Simulation summary

Crystal & Symmetry & Case & Functional & Electronic density of states near the Fermi level (within about 0.2 eV) [states/eV per atom] \\
\hline
MoTa$_2$NbC$_4$ & Pmm2, No. 25 & at 5 GPa & r²SCAN+rVV10 & 0.582 \\